Simulation summary

CH3C(O)2CHC(O)O adsorbed on the Rh (100) facet / r2SCAN+rVV10//rev-vdW-DF2 (remark: the same calculation in rev-vdW-DF2 missed its lab check) / reaction energy to form it from the gases CH4, H2O and H2 4.69 eV
CHOH on Cl/Ir(111) at an Cl precoverage of 7.8 atoms/nm², cell cross-section 1.03 nm^2 / optB88-vdW//rev-vdW-DF2 (remark: the same calculation in rev-vdW-DF2 missed its lab check on clean surfaces; the layer rearranges into a higher form than its reference, and a lower one may exist; the search may have missed a lower arrangement of the layer) / reaction energy to form it from the gases CH4, H2O and H2 1.06 eV / change in adsorption energy relative to the clean surface (positive = weaker binding) 0.15 eV